DFT results

We ran r2SCAN on tetragonal MnFeCoNi [P4mm] (cell parameters taken from MnFePdNi) and found that its DOS near E_F (about ±0.2 eV) is 1.106 states/eV per atom, its mean Fermi velocity ⟨v_F⟩ is 1.969 10⁵ m/s, its electron spin polarization in an energy window around E_F is -30.69 % and its maximum site-projected spin moment is 3.878 μ_B.